formula  space group  system  theory  remark  result
Zr₂PdGa  No. 123  Al-for-Ga substitution (AlGa), 12.5% Al  r2SCAN-L  -  D(E) averaged from about 0.4 eV below to about 0.4 eV above EF 0.781 states/eV per atom
Mg2FeO4  Fddd  neutral Mg vacancy, 28-atom cell  DFT (r2SCAN)  -  D(E) averaged from about 0.4 eV below to about 0.4 eV above EF 0.231 states/eV per atom; DOS spin polarization near EF 99.87 %; total spin magnetic moment of the cell 14 Bohr magnetons; maximum site-projected spin moment 3.172 Bohr magnetons
indium(II) telluride-II  -  neutral Te monovacancy (VTe), 32-atom cell  DFT (r2SCAN)  -  D(E) averaged from about 0.4 eV below to about 0.4 eV above EF 0.377 states/eV per atom
HfTi₃Mn₂  No. 123  -  DFT (r2SCAN)  -  D(E) averaged from about 0.4 eV below to about 0.4 eV above EF 1.129 states/eV per atom
Rh₅In₇  No. 107  -  DFT (r2SCAN)  -  D(E) averaged from about 0.4 eV below to about 0.4 eV above EF 0.556 states/eV per atom
Pt2PdGe  Fmmm  -  MS-PBEl  -  D(E) averaged from about 0.4 eV below to about 0.4 eV above EF 0.364 states/eV per atom
CrB-type nickel monoboride  -  -  LAK  -  D(E) averaged from about 0.4 eV below to about 0.4 eV above EF 0.288 states/eV per atom
CaZnGe  No. 194  neutral Ca monovacancy (VCa), 24-atom cell  DFT (r2SCAN)  -  D(E) averaged from about 0.4 eV below to about 0.4 eV above EF 0.385 states/eV per atom
Ca₂IrPd₃Sn₄  No. 115  Bi-for-Sn substitution (BiSn) (site 1 of 3), 1 in 16  DFT (PBEsol)  -  D(E) averaged from about 0.4 eV below to about 0.4 eV above EF 0.465 states/eV per atom
Cu₁₁SbAs₄Se₁₆  No. 1  -  hybrid DFT (HSE06)  -  D(E) averaged from about 0.4 eV below to about 0.4 eV above EF 0.273 states/eV per atom
CaPuO4  R-3m  neutral Ca-on-Pu antisite, 24-atom cell  PBEsol+SOC  doubtful  D(E) averaged from about 0.4 eV below to about 0.4 eV above EF 0.543 states/eV per atom; total spin magnetic moment of the cell 2.581 Bohr magnetons; maximum site-projected spin moment 1.073 Bohr magnetons; magnitude of the largest atomic orbital magnetic moment 0.830 Bohr magnetons
Ta₂Se₃S₃  No. 6  -  DFT (LDA)  -  D(E) averaged from about 0.4 eV below to about 0.4 eV above EF 0.204 states/eV per atom
FeIrPt₆  No. 12  Co-for-Fe substitution (CoFe), 1 in 4  BLYP  -  D(E) averaged from about 0.4 eV below to about 0.4 eV above EF 1.010 states/eV per atom; DOS spin polarization near EF -2.36 %; total spin magnetic moment of the cell 16.7 Bohr magnetons; maximum site-projected spin moment 3.113 Bohr magnetons
Pt5Sn  C2/m  -  hybrid DFT (HSE06)  -  D(E) averaged from about 0.4 eV below to about 0.4 eV above EF 0.573 states/eV per atom
Ra₂CuPoO₆  No. 225  Br-for-Po substitution (BrPo), 1 in 4  BEEF-vdW  -  D(E) averaged from about 0.4 eV below to about 0.4 eV above EF 0.420 states/eV per atom
Ta₂Ru₅Al₃  No. 2  Si-for-Al substitution (SiAl) (site 1 of 2), 1 in 9  r2SCAN+D3(BJ)  -  D(E) averaged from about 0.4 eV below to about 0.4 eV above EF 0.314 states/eV per atom